First-principles data

| Formula | Space group | System | Functional | Result |
|---|---|---|---|---|
| Ga1 In1 Lu3 N5 | Imm2, #44 | - | PBEsol | volume 12.4 Å³/atom |
| BeGaAlTe4 | I-4 | +1.6% biaxial strain in the (001) plane | GW (G0W0@PBEsol) | computed smallest direct gap 2.416 eV |